## otherwise hydrogen-covered silicon (110) face, band of the antisymmetric deformation of SiH3 bonded to Ge (4 modes per cell) at the reacting site after the step Si2H6(g) → SiH3* + SiH3* (at two bonded surface atoms (bare Ge and bare Ge)), cell area 1.3 nm²
r²SCAN+rVV10 results
remark: the product may have lower forms
ω_harm (lowest mode of the band): 929 cm^-1
ω_harm (highest mode of the band): 950 cm^-1